r2SCAN+rVV10 gives α-germanium monoselenide (space group Pnma, No. 62) (+3% biaxial strain in (001), no Poisson relaxation) a mean nearest-neighbor separation of 2.553 Å, a shortest Se–neighbor distance in the first coordination shell of 2.553 Å and a longest Se–X distance (X = first-shell neighbor) of 2.595 Å.